First-principles data

formula & symmetry & case & method & remark & result \\
\hline
MoSb2Y6 & P-62m, No. 189 & (10-10) face, thickness t = 21.0 Å & BEEF-vdW & - & density of states N(E) averaged over approximately E_F ± 0.2 eV 0.824 states/eV per atom \\
CN2Nb2Zr & P-3m1, No. 164 & - & DFT (PBEsol) & - & density of states N(E) averaged over approximately E_F ± 0.2 eV 0.391 states/eV per atom; G_VRH 174.6 GPa; Young's modulus (Voigt–Reuss–Hill average) 438.8 GPa; C11 519.0 GPa; C12 158.8 GPa; C13 218.5 GPa \\
TaTi & Cmmm, No. 65 & - & r2SCAN meta-GGA & - & density of states N(E) averaged over approximately E_F ± 0.2 eV 1.558 states/eV per atom \\
HfRuSc4 & P4/mmm, No. 123 & - & HSE06 hybrid DFT & - & density of states N(E) averaged over approximately E_F ± 0.2 eV 0.565 states/eV per atom \\
CaFeO2Cl & C2/m & (100) surface, 14.1 Å film & DFT (PBEsol) & not the ground state & density of states N(E) averaged over approximately E_F ± 0.2 eV 0.420 states/eV per atom; near-E_F spin polarization -55.19 %; maximum local spin moment 3.122 Bohr magnetons \\
Pd13Rh2 & P-1, No. 2 & (001) face, thickness t = 7.6 Å & r2SCAN meta-GGA & - & density of states N(E) averaged over approximately E_F ± 0.2 eV 1.171 states/eV per atom; near-E_F spin polarization -52.68 % \\
HfTiSe2Te2 & Cm & sheet, 2 layers & r2SCAN+D3(BJ) & - & density of states N(E) averaged over approximately E_F ± 0.2 eV 0.211 states/eV per atom \\
Y4Ag3Zn & P4/mmm & (110) surface, 12.6 Å film & DFT (PBEsol) & - & density of states N(E) averaged over approximately E_F ± 0.2 eV 0.894 states/eV per atom \\